DFT results

ωB97M-V without VV10//ωB97X-D3(BJ) run on gaseous Ru(C2Me2)(CO)4, name: (2-butyne)tetracarbonylruthenium (remark: not checked against measurements) finished: mean static electronic polarizability = 21.6 Å³
LAK on r2SCAN geometries run on a-InZnO (In:Zn = 1:3), O atom (bonded to 2 In and 2 Zn; 3.66 Å from the defect) at an O vacancy (charge 0; the missing O was bonded to 4 Zn; nearest metals Zn at 1.5 Å, Zn at 1.9 Å, Zn at 2.2 Å, Zn at 2.3 Å and Zn at 3.3 Å) (remark: such values missed their lab check; a learned potential made the glass; includes a lasting rearrangement of the glass; the sign means little, as η is near 1) finished: quadrupole coupling C_Q of ¹⁷O = 2.97 MHz